Ba₇Ge₆ (space group Pnma), (001) facet, terminated by 2 Ba (out of 6 Ba), with 4 Ba (out of 6 Ba), Ge, Ge and BaGe₄ beneath by DFT-r2SCAN → work function 2.46 eV
Ti₂Cu (space group I4/mmm), (001) facet, Cu-terminated, with Ti beneath by DFT-r2SCAN → work function 4.21 eV
ZrTa₄Nb₅ (space group P4/mmm), (100) facet, ZrTa₄-terminated, with 5 Nb beneath by DFT-r2SCAN → work function 3.51 eV
D019 Fe3Ge (space group P63/mmc), (10-10) surface, ending in FeGe over 2 Fe by DFT-r2SCAN → work function 4.65 eV